DFT results

Crystal  Space group  System  Theory  Remark  Result
indium phosphide  F4̄3m  silicon on the phosphorus sublattice at the P-core Lomer dislocation, Burgers vector 1/2⟨110⟩, line along ⟨110⟩, glide plane (001), core structure: 5/7 ring, one defect per 16.7 Å of line  r2SCAN  the crystal between the cell's cores is strongly sheared  shortest bond length of Si at the dislocation core in the -1 charge state 2.29 Å; Löwdin atomic charge of Si at the dislocation core (defect charge state -1) -0.11 e; distance of the lowest-energy site from the dislocation core centre, charge state -1 1.1 Å; percentage excess in Voronoi volume, in the pristine core, at its preferred site in charge state -1 -3.0 %
beta-gallium oxide  -  S–Fe complex (S_O–Fe_Ga), charge 0, spin 5/2, on the O site with 3 Ga at a mean 1.91 Å and the Ga site with 6 O at a mean 2.00 Å, about C1 symmetry, nucleus: O with 3 Ga at 1.86 to 2.10 Å and 1 Fe at 2.15 Å, 2.15 Å from the atom with the most spin  DD-PBE0 on HSE06 geometries  -  isotropic ¹⁷O HFCC -10.3 MHz; ¹⁷O anisotropic HFCC A_aniso (A∥ = A_iso + 2A_aniso) -2.54 MHz; oxygen-17 quadrupole coupling constant (QCC) -2.27 MHz; Voronoi atomic spin population ρ 0.071 electrons
hydroxylated (1̄11) surface of monoclinic ZrO₂ with 4.5 bridging OH groups per nm²  -  C atom (bonded to 2 H, N and C; one of 3 alike) of intact adsorbed NEt3, at a coverage of 0.75/nm²  r2SCAN on r2SCAN+rVV10 geometries  -  ground-state Bader charge of C 0.34 e; C Bader charge (core-hole state, incl. hole charge) -0.78 e; number of electrons gained by the adsorbate on core-hole formation from Bader analysis, which overestimates the charge transfer 0.11; difference between the highest and lowest initial-state C 1s shifts of like atoms 0.22 eV
gaseous BMe2(hfac)  -  name: (hexafluoroacetylacetonato)dimethylborane  ωB97X-D3(BJ)  -  center-to-ligand B-C separation 1.594 Å; center-to-ligand B-O separation 1.586 Å; bond angle ∠(C–B–C) 120 degrees; carbon–boron–oxygen angle 108 degrees; bond angle ∠(O–B–O) 103 degrees